| formula | space group | system | functional | remark | result |
|---|---|---|---|---|---|
| MgLaPt2Al2 | P-3m1, no. 164 | - | PBEsol | - | density of states within about 0.2 eV of the Fermi level 0.619 states/eV per atom; Drude plasma energy (mean over directions) 4.746 eV; Drude plasma energy (in the basal plane) 5.103 eV; Drude plasma energy (along c) 3.936 eV; resistivity times mean free path, ρλ (mean over directions) 12.52 10⁻¹⁶ Ω m²; resistivity times mean free path, ρλ (in the basal plane) 11.07 10⁻¹⁶ Ω m² |
| Sr5MgO6 | C2/m, no. 12 | biaxially strained by +1% in the (100) plane | r2SCAN+D3(BJ)-ATM | without LO-TO splitting | top optical phonon 463 cm⁻¹ |